SmSI (space group Pca2_1, no. 29)
functional: DFT-PBE
volumetric mass density: 5.67 g/cm3
energy relative to the most stable decomposition products: 51 meV/atom
experiment: SmSI (rhombohedral, R-3m): density = 5.25 g/cm³ (direct density measurement)

IrCd2 (space group Cmcm, no. 63)
functional: DFT (r2SCAN)
formation energy per atom: 0.06 eV per atom

Li2MgSi (space group P-43m, no. 215)
functional: hybrid DFT (HSE06)
calculated E_gap: 0.50 eV

half-Heusler LiMgP
functional: DFT-PBE
calculated direct band gap: 2.42 eV